Within HSE06 hybrid DFT, orthorhombic BiAlTeO6 (Pna21) is found to have a calculated band gap of 4.42 eV.